{"compound": "Sc₂MgS₃", "space_group": "P-3m1, #164", "method": "r2SCAN meta-GGA", "absorptive part of the interband relative permittivity at 0.5 eV": 25, "absorptive part of the interband relative permittivity at 0.75 eV": 6.1, "absorptive part of the interband relative permittivity at 1 eV": 3.6, "absorptive part of the interband relative permittivity at 1.25 eV": 5.6, "absorptive part of the interband relative permittivity at 1.5 eV": 9.2, "absorptive part of the interband relative permittivity at 2 eV": 12}
{"compound": "AgPt₂PdSc₄", "space_group": "R-3m, #166", "method": "r2SCAN meta-GGA", "absorptive part of the interband relative permittivity at 0.5 eV": 86, "absorptive part of the interband relative permittivity at 0.75 eV": 39, "absorptive part of the interband relative permittivity at 1 eV": 15, "absorptive part of the interband relative permittivity at 1.25 eV": 7.4, "absorptive part of the interband relative permittivity at 1.5 eV": 6.2, "absorptive part of the interband relative permittivity at 2 eV": 6.4}
{"compound": "Rh₄Ni₂Hf₂B", "space_group": "I4/mmm, #139", "method": "r2SCAN meta-GGA", "absorptive part of the interband relative permittivity at 3 eV": 20, "absorptive part of the interband relative permittivity at 5 eV": 11}
{"compound": "Au₄AgBa", "space_group": "F-43m, #216", "method": "r2SCAN meta-GGA", "absorptive part of the interband relative permittivity at 0.5 eV": 56, "absorptive part of the interband relative permittivity at 0.75 eV": 34, "absorptive part of the interband relative permittivity at 1 eV": 30, "absorptive part of the interband relative permittivity at 1.25 eV": 28, "absorptive part of the interband relative permittivity at 1.5 eV": 30, "absorptive part of the interband relative permittivity at 2 eV": 9.7}
{"compound": "DyIrIn", "space_group": "P-62m", "method": "r2SCAN meta-GGA", "absorptive part of the interband relative permittivity at 3 eV": 17, "absorptive part of the interband relative permittivity at 5 eV": 8.3}
{"compound": "Nb5Au4Si4", "space_group": "I4/m", "method": "r2SCAN meta-GGA", "absorptive part of the interband relative permittivity at 0.5 eV": 46, "absorptive part of the interband relative permittivity at 0.75 eV": 44, "absorptive part of the interband relative permittivity at 1 eV": 36, "absorptive part of the interband relative permittivity at 1.25 eV": 32, "absorptive part of the interband relative permittivity at 1.5 eV": 28, "absorptive part of the interband relative permittivity at 2 eV": 20}
{"compound": "Pt₂PdRh₄", "space_group": "R-3m, #166", "method": "r2SCAN meta-GGA", "absorptive part of the interband relative permittivity at 3 eV": 13, "absorptive part of the interband relative permittivity at 5 eV": 4.0}
{"compound": "Zn₄BaGe₃", "space_group": "P4/mmm, #123", "method": "r2SCAN meta-GGA", "absorptive part of the interband relative permittivity at 3 eV": 23, "absorptive part of the interband relative permittivity at 5 eV": 6.5}
{"compound": "AlGaAu₂Y", "space_group": "P4/nmm, #129", "method": "r2SCAN meta-GGA", "absorptive part of the interband relative permittivity at 3 eV": 11, "absorptive part of the interband relative permittivity at 5 eV": 6.9}
{"compound": "Au₂Pt₄Si₇", "space_group": "C2/m, #12", "method": "r2SCAN meta-GGA", "absorptive part of the interband relative permittivity at 0.5 eV": 41, "absorptive part of the interband relative permittivity at 0.75 eV": 34, "absorptive part of the interband relative permittivity at 1 eV": 22, "absorptive part of the interband relative permittivity at 1.25 eV": 24, "absorptive part of the interband relative permittivity at 1.5 eV": 26, "absorptive part of the interband relative permittivity at 2 eV": 20}
{"compound": "Mn₁₁Si₅", "space_group": "Pm-3m, #221", "method": "r2SCAN meta-GGA", "absorptive part of the interband relative permittivity at 0.5 eV": 46, "absorptive part of the interband relative permittivity at 0.75 eV": 34, "absorptive part of the interband relative permittivity at 1 eV": 31, "absorptive part of the interband relative permittivity at 1.25 eV": 22, "absorptive part of the interband relative permittivity at 1.5 eV": 19, "absorptive part of the interband relative permittivity at 2 eV": 15}
{"compound": "ZnMn₄Mo", "space_group": "F-43m, #216", "method": "r2SCAN meta-GGA", "absorptive part of the interband relative permittivity at 3 eV": 21, "absorptive part of the interband relative permittivity at 5 eV": 10}
{"compound": "ScNiAl4", "space_group": "Pmma", "method": "r2SCAN meta-GGA", "absorptive part of the interband relative permittivity at 0.5 eV": 45, "absorptive part of the interband relative permittivity at 0.75 eV": 28, "absorptive part of the interband relative permittivity at 1 eV": 35, "absorptive part of the interband relative permittivity at 1.25 eV": 43, "absorptive part of the interband relative permittivity at 1.5 eV": 44, "absorptive part of the interband relative permittivity at 2 eV": 30}
{"compound": "Cu₄MgSb", "space_group": "F-43m, #216", "method": "r2SCAN meta-GGA", "absorptive part of the interband relative permittivity at 0.5 eV": 18, "absorptive part of the interband relative permittivity at 0.75 eV": 17, "absorptive part of the interband relative permittivity at 1 eV": 47, "absorptive part of the interband relative permittivity at 1.25 eV": 82, "absorptive part of the interband relative permittivity at 1.5 eV": 36, "absorptive part of the interband relative permittivity at 2 eV": 21}
{"compound": "AuZr₃P", "space_group": "Cmcm, #63", "method": "r2SCAN meta-GGA", "absorptive part of the interband relative permittivity at 0.5 eV": 46, "absorptive part of the interband relative permittivity at 0.75 eV": 40, "absorptive part of the interband relative permittivity at 1 eV": 36, "absorptive part of the interband relative permittivity at 1.25 eV": 34, "absorptive part of the interband relative permittivity at 1.5 eV": 30, "absorptive part of the interband relative permittivity at 2 eV": 16}
{"compound": "RuCuGa2", "space_group": "P4/mmm", "method": "r2SCAN meta-GGA", "absorptive part of the interband relative permittivity at 0.5 eV": 9.6, "absorptive part of the interband relative permittivity at 0.75 eV": 18, "absorptive part of the interband relative permittivity at 1 eV": 16, "absorptive part of the interband relative permittivity at 1.25 eV": 19, "absorptive part of the interband relative permittivity at 1.5 eV": 31, "absorptive part of the interband relative permittivity at 2 eV": 17}
{"compound": "Bi₃AmCe₂", "space_group": "P-3m1, #164", "method": "r²SCAN+rVV10", "absorptive part of the interband relative permittivity at 0.5 eV": 12, "absorptive part of the interband relative permittivity at 0.75 eV": 11, "absorptive part of the interband relative permittivity at 1 eV": 17, "absorptive part of the interband relative permittivity at 1.25 eV": 13, "absorptive part of the interband relative permittivity at 1.5 eV": 11, "absorptive part of the interband relative permittivity at 2 eV": 11}
{"compound": "Mg2NbRh3", "space_group": "P-3m1", "method": "r2SCAN meta-GGA", "absorptive part of the interband relative permittivity at 3 eV": 22, "absorptive part of the interband relative permittivity at 5 eV": 9.2}
{"compound": "Au₃RuNb₁₀Ta₂", "space_group": "Pmmm, #47", "method": "r2SCAN meta-GGA", "absorptive part of the interband relative permittivity at 0.5 eV": 128, "absorptive part of the interband relative permittivity at 0.75 eV": 89, "absorptive part of the interband relative permittivity at 1 eV": 65, "absorptive part of the interband relative permittivity at 1.25 eV": 51, "absorptive part of the interband relative permittivity at 1.5 eV": 45, "absorptive part of the interband relative permittivity at 2 eV": 35}
{"compound": "La8As4PS3", "space_group": "R-3m", "method": "r²SCAN+rVV10", "absorptive part of the interband relative permittivity at 0.5 eV": 2.0, "absorptive part of the interband relative permittivity at 0.75 eV": 0.79, "absorptive part of the interband relative permittivity at 1 eV": 0.40, "absorptive part of the interband relative permittivity at 1.25 eV": 0.26, "absorptive part of the interband relative permittivity at 1.5 eV": 0.28, "absorptive part of the interband relative permittivity at 2 eV": 3.3}
{"compound": "CuRhBa", "space_group": "P-6m2, #187", "method": "r2SCAN meta-GGA", "absorptive part of the interband relative permittivity at 3 eV": 13, "absorptive part of the interband relative permittivity at 5 eV": 4.4}
{"compound": "Zn₅Au₆Ni", "space_group": "Immm, #71", "method": "r2SCAN meta-GGA", "absorptive part of the interband relative permittivity at 3 eV": 8.3, "absorptive part of the interband relative permittivity at 5 eV": 4.7}
{"compound": "Ga₄AuIr₃Sr₂", "space_group": "P-4m2, #115", "method": "r2SCAN meta-GGA", "absorptive part of the interband relative permittivity at 3 eV": 10, "absorptive part of the interband relative permittivity at 5 eV": 4.4}
{"compound": "La6GeSe3S2", "space_group": "C2/m", "method": "r²SCAN+rVV10", "absorptive part of the interband relative permittivity at 3 eV": 4.4, "absorptive part of the interband relative permittivity at 5 eV": 7.0}